Simulation summary

Compound, System, Theory, Surface deformation energy [eV], E(adsorbate in adsorbed geometry) − E(relaxed free adsorbate) [eV], Interaction energy between the deformed adsorbate and the deformed surface [eV], Nonlocal dispersion component of E_ads [eV]
InMe3 adsorbed on α-cristobalite SiO2(101) with 4.9 single silanols per nm², "intact molecule, surface coverage 0.61 nm^-2", r2SCAN+rVV10, 0.15, 0.06, -1.08, -0.30